Computed values

At the DD-r²SCANH with spin-orbit coupling level, double perovskite lanthanum magnesium titanate shows a calculated energy gap of 5.60 eV.
According to r²SCAN+rVV10, Sc8Cs6O15 (C2/m) has a mass per unit volume of 4.83 g/cm3, an E_compound − E_competing phases of 44 meV atom⁻¹ and an atomisation energy per atom of 5.89 eV atom⁻¹.
According to DFT (r2SCAN), Mg5In2Ga4O8(PO4)4 (C2/m) has a volume per atom of 10.6 Å³/atom.
According to hybrid DFT (HSE06), VAlLaSrO6 (I-4) has a calculated direct gap Eg^dir of 2.55 eV, a mass per unit volume of 5.99 g/cm3 and an E_compound − E_competing phases of 34 meV atom⁻¹.